Calculated properties

RPBE run on AlBiPAs [Pmm2], on the lattice of InAlPAs finished: density of states within about 0.2 eV of the Fermi level = 0.191 states/eV per atom, mean Fermi velocity = 6.006 10⁵ m/s